First-principles data

[r²SCAN] Li2EuGeSe4 (I-42m): largest atom-resolved magnetic moment = 6.90 Bohr magnetons, saturation magnetization = 0.00 T, energy of the lowest non-ferromagnetic order relative to the ferromagnetic state = -2 meV per magnetic atom